Computed values

We ran HSE06 on the (110) La4YCu5 surface (P4/mmm) (7.5 Å thick) (remark: doubtful: it includes the strain energy of another functional's geometry) and found that its surface energy γ is 0.9 J/m^2. We ran GGA-PBEsol on the (110) Y8IrZn2 surface (C2/m) (9.6 Å thick) and found that its surface energy γ is 1.1 J/m^2. When the (100) Mg2B surface (C2/m) (10.8 Å thick) is calculated with HSE06 (remark: doubtful: it includes the strain energy of another functional's geometry), the surface energy γ is 1.1 J/m^2. We ran PET-OMAD-S (machine-learned potential) on the (100) InAl5As6 surface (C2) (12.2 Å thick) and found that its surface energy γ is 0.8 J/m^2.